Calculated properties

LDA run on perovskite LaAlO3, (111) film at -2% biaxial strain, space group C2/m, pseudocubic axes a ≤ b ≤ c (remark: the same calculation in r2SCAN+rVV10 missed its lab check; r2SCAN+rVV10 missed a lab check of how strain shifts anatase's soft mode) finished: soft-mode share of the ionic permittivity along c = 0.19